First-principles data

Q: What does r2SCAN and r2SCAN+rVV10 give for vacancy-ordered double perovskite Cs2TeCl6 (space group Fm-3m)?
A: The ε(0) is 6.4.